Simulation summary

When NaCaNi in P-3m1 is calculated with DFT-r2SCAN, the quadrupole coupling size (Ca) is 0.323 MHz, the highest NQR line (Ca) is 0.069 MHz, the field gradient Vzz (Ni) is -3.71 ×10²¹ V/m², the field gradient's asymmetry (Ni) is 0.00, the quadrupole coupling size (Ni) is 14.6 MHz and the highest NQR line (Ni) is 7.28 MHz.
When Pd3CuS in P2_1 is calculated with DFT-r2SCAN, the quadrupole coupling size (S) is 7.59 MHz and the highest NQR line (S) is 3.96 MHz.
When NiRuF5 in C2/c is calculated with r²SCAN+U, the quadrupole coupling size (Ru) is 140 MHz and the highest NQR line (Ru) is 40.9 MHz.
When CaCoIrP2 in I-4m2 is calculated with DFT-r2SCAN, the quadrupole coupling size (Co) is 16.3 MHz, the highest NQR line (Co) is 3.50 MHz, the field gradient Vzz (P) is 4.53 ×10²¹ V/m² and the field gradient's asymmetry (P) is 0.02.
We ran DFT-r2SCAN on BeAlF5 in C2/c and found that its quadrupole coupling size (Al) is 1.37 MHz and its highest NQR line (Al) is 0.397 MHz.
When Sr2Zn3In6 in P-62m is calculated with DFT-r2SCAN, the quadrupole coupling size (Zn) is 5.60 MHz and the highest NQR line (Zn) is 1.68 MHz.
When CuC6N2H4SCl in Ima2 is calculated with r²SCAN+rVV10, the quadrupole coupling size (N) is 2.37 MHz, the highest NQR line (N) is 2.32 MHz, the field gradient Vzz (S) is 22.2 ×10²¹ V/m², the field gradient's asymmetry (S) is 0.46, the quadrupole coupling size (S) is 37.2 MHz and the highest NQR line (S) is 19.2 MHz.
When EuScGe in I4/mmm is calculated with DFT-r2SCAN, the quadrupole coupling size (Sc) is 17.3 MHz, the highest NQR line (Sc) is 3.69 MHz, the field gradient Vzz (Ge) is -1.40 ×10²¹ V/m², the field gradient's asymmetry (Ge) is 0.00, the quadrupole coupling size (Ge) is 6.64 MHz and the highest NQR line (Ge) is 1.11 MHz.
We ran DFT-r2SCAN on Pd3Cu3Ag in P6_3/m and found that its quadrupole coupling size (Cu) is 7.43 MHz, its highest NQR line (Cu) is 4.19 MHz, its field gradient Vzz (Ag) is 2.88 ×10²¹ V/m² and its field gradient's asymmetry (Ag) is 0.00.
When C24H26Cl2N4O12 in P2/c is calculated with r²SCAN+rVV10, the quadrupole coupling size (Cl) is 4.65 MHz and the highest NQR line (Cl) is 2.61 MHz.
When Ca2Pt3InGa4 in P-4m2 is calculated with DFT-r2SCAN, the quadrupole coupling size (In) is 53.4 MHz and the highest NQR line (In) is 8.89 MHz.
When LaNi2Cu3 in P6/mmm is calculated with DFT-r2SCAN, the quadrupole coupling size (Ni) is 9.59 MHz, the highest NQR line (Ni) is 4.80 MHz, the field gradient Vzz (Cu) is 5.28 ×10²¹ V/m², the field gradient's asymmetry (Cu) is 0.63, the quadrupole coupling size (Cu) is 28.1 MHz and the highest NQR line (Cu) is 14.9 MHz.
We ran DFT-r2SCAN on HfTa3Ni2 in Fmm2 and found that its quadrupole coupling size (Ni) is 11.1 MHz and its highest NQR line (Ni) is 5.74 MHz.
When Cs2CrCl5·4H2O in C2/c is calculated with r²SCAN+U, the quadrupole coupling size (Cr) is 4.08 MHz and the highest NQR line (Cr) is 2.29 MHz.
We ran r²SCAN+rVV10 on Tl2SrGeI6 in R3 and found that its quadrupole coupling size (Ge) is 0.299 MHz and its highest NQR line (Ge) is 0.050 MHz.
We ran r²SCAN+U on La2CoRuO8 in P-1 and found that its quadrupole coupling size (Co) is 78.0 MHz, its highest NQR line (Co) is 15.3 MHz, its field gradient Vzz (Ru) is 11.0 ×10²¹ V/m², its field gradient's asymmetry (Ru) is 0.38, its quadrupole coupling size (Ru) is 123 MHz and its highest NQR line (Ru) is 35.8 MHz.